At the r2SCAN+rVV10 with HSE06 band edges level, the O_S defect in cinnabar (mercuric sulfide) [P3221] shows a transition level above valence band (+2/0) of 0.35 eV, a transition level below conduction band (+2/0) of 1.86 eV, a transition level above valence band (0/-2) of 2.15 eV and a transition level below conduction band (0/-2) of 0.06 eV. At the r²SCAN level, the (10-10) surface of RhSrTeO6 [P312] (terminated by a half layer of SrO2 over Te, from the bulk band edges) shows an electron affinity of 4.58 eV. According to r2SCAN+rVV10, a chemically disordered alloy of Ge0.75Rh0.25Se [Pnma] (remark: The cell didn't keep the structure that is given, since its atoms moved up to 2.2 Å from their sites, so its values are those of a distorted form) has a mean lengths of the given structures bonds (Ge–Ge) of 3.07 Å, a mean lengths of the given structures bonds (Ge–Rh) of 2.47 Å, a mean lengths of the given structures bonds (Ge–Se) of 2.75 Å, a mean lengths of the given structures bonds (Rh–Rh) of 2.87 Å and a mean lengths of the given structures bonds (Rh–Se) of 2.57 Å. According to r²SCAN, the (1 1 0) surface of rutile zinc difluoride (terminated by F over Zn2F2, from the bulk band edges) has an electron affinity of 4.72 eV. At the r2SCAN+rVV10 level, Hg(NH2)Cl [Pmma] shows a layer thickness between outermost nuclei of 3.81 Å, a layer spacing in the crystal of 5.08 Å and a shortest contact between layers of 2.29 Å. According to r²SCAN, the (10-10) surface of niobium gallium carbide MAX phase [P63/mmc] (terminated by a half layer of C over Nb2Ga) has a work function of 4.49 eV. At the r2SCAN+rVV10 with HSE06 band edges level, the O_N defect in Zn(N3)2 (zinc azide) [P21/c] (Wyckoff position 4e at (0.16, 0.54, 0.67), chemical potentials fixed by the host's decomposition products) shows a formation energy with Fermi level in mid gap of 1.16 eV. According to r2SCAN with HSE06 band edges, the N_O defect in MgZn3O4 (magnesium zinc oxide) [Pmn21] (Wyckoff site 2a, (x, y, z) = (0, 0.17, 0.62), atomic chemical potentials minimizing the defect formation energy) (remark: further charges may be stable) has a formation energy with Fermi level at valence band top (charge 0) of 2.64 eV and a formation energy with Fermi level at valence band top (charge -1) of 4.64 eV. At the r2SCAN with HSE06 band edges level, the Va_Y defect in YPS [Pnma] (4c site at fractional coordinates (0.01, 0.25, 0.15), growth optimized for forming this defect) (remark: further charges may be stable) shows a formation energy with Fermi level in mid gap of 2.89 eV. According to r²SCAN, the (1 0 0) surface of MnIr5 intermetallic [P2/m] (terminated by a half layer of Mn over Ir) has a work function of 4.89 eV. At the HSE level, the (0 1 0) surface of ZnP4O11 (zinc ultraphosphate) [P-1] (terminated by a half layer of O over O, a half layer of O and P2O2, from the bulk band edges) shows an ionization energy of 10.86 eV. According to RPA+ on r2SCAN's orbitals, migration of the B interstitial in ZnS (zinc sulphide) (zinc-blende, charge state +3) (remark: this method missed its lab check) has a migration barrier (in all three dimensions) of 1.10 eV.